Computed values

Within LDA, BiHgCsF<sub>6</sub> (P312, #149) (remark: doubtful) is found to have a CBM effective mass of 5.56 m₀.
Cu2InAlO4 (C2/m) was studied in LDA+U, where its CBM effective mass equals 0.45 m₀.
Within LDA, Al<sub>2</sub>LuN<sub>3</sub> (Imm2, #44) is found to have a CBM effective mass of 0.47 m₀.
AcLi<sub>2</sub>NaP<sub>2</sub> (P-3m1, #164) was studied in SCAN+rVV10 (remark: doubtful: the cell isn't fully relaxed), where its CBM effective mass equals 0.45 m₀.
MoCs<sub>2</sub>OF<sub>5</sub> (I4mm, #107) was studied in LDA (remark: doubtful), where its CBM effective mass equals 6.83 m₀.
Cd<sub>4</sub>ZnSe<sub>5</sub> (I-4, #82) was studied in PBEsol, where its CBM effective mass equals 0.06 m₀.
Within r²SCAN, Ag<sub>2</sub>TeI<sub>4</sub> (I4/m, #87) is found to have a CBM effective mass of 0.76 m₀.
Ag<sub>2</sub>H<sub>6</sub>As<sub>2</sub>IBr (Pm, #6) was studied in PBEsol, where its CBM effective mass equals 0.32 m₀.
TiSi3C4 (Cm) was studied in PBEsol, where its CBM effective mass equals 0.57 m₀.
Within r2SCAN+D3(BJ), Rb<sub>3</sub>Cs<sub>3</sub>Cl<sub>2</sub>Br<sub>4</sub> (C2, #5) is found to have a CBM effective mass of 0.40 m₀.
Within LDA, GaBiAg<sub>2</sub>Te<sub>4</sub> (I-4, #82) is found to have a CBM effective mass of 0.27 m₀.
Within GAM, Ba<sub>4</sub>P<sub>2</sub>ClBr (P2/m, #10) (remark: doubtful) is found to have a CBM effective mass of 0.54 m₀.
SnLi<sub>4</sub>SiS<sub>6</sub> (Cm, #8) was studied in r²SCAN, where its CBM effective mass equals 0.90 m₀.
Within r2SCAN+D4, Al<sub>5</sub>P<sub>4</sub>Sb (Imm2, #44) is found to have a CBM effective mass of 0.33 m₀.
AgCuFr<sub>2</sub>SO<sub>3</sub> (Cm, #8) was studied in r²SCAN (remark: doubtful), where its CBM effective mass equals 1.16 m₀.
Within r2SCAN+D3(BJ)-ATM, IrRbS<sub>2</sub> (R3m, #160) is found to have a CBM effective mass of 0.44 m₀.